DFT results

| Crystal | Case | Functional | Remark | Shift of the centroid of the O K-edge absorption (relative to the same atom without the defect, mean over the 4 sites where it's bonded to 1 In and 2 Ga) [eV] | Shift of the centroid of the O K-edge absorption (relative to the same atom without the defect, mean over the 7 sites where it's bonded to 1 In, 1 Ga and 1 Zn) [eV] |
|---|---|---|---|---|---|
| underdense amorphous InGaZnO₄ of density 5.53 g/cm³ | O atom (of those within 4 Å) whose 1s level changes most at an O vacancy (charge 0) | r²SCAN with half a core hole | such values missed their lab check; a learned potential made the glass; some sites may ionize in a larger cell; some sites include a lasting rearrangement of the glass | -0.05 | -0.11 |